First-principles data

| compound | case | functional | remark | net areal density of Ru atoms added per cycle at 100 °C [atoms/nm²] | net areal density of Ru atoms added per cycle at 200 °C [atoms/nm²] | net areal density of Ru atoms added per cycle at 300 °C [atoms/nm²] | net areal density of Ru atoms added per cycle at 400 °C [atoms/nm²] |
|---|---|---|---|---|---|---|---|
| Ru(Me-amd)2(CO)$_2$/H$_2$O thermal ALD process for Ru on Ru(0001) | doses: 10 Pa for 2 s then 100 Pa for 10 s, with 5 s purges, Me-amd: N,N'-dimethylacetamidinate | a mean-field microkinetic model on RPBE//rev-vdW-DF2 (worse than guessing on published processes) | this model missed its lab check; the model has no sink for the precursor's carbon, so any that stays limits growth; no growth of Ru; that may be false, as this functional puts deposition too far uphill | 0.00 | 0.00 | 0.00 | 0.00 |